crystal & system & functional & remark & ¹⁷O QCC (C_Q) [MHz] \\
\hline
a-InGaZnO$_4$ (low density, 5.53 g/cc) & O atom (bonded to 1 In, 1 Ga and 1 Zn at 1.79 to 2.16 Å), melt-quench model no. 6, without defects & HSE06 on r²SCAN geometries & such values missed their lab check; a learned potential made the glass & -5.52 \\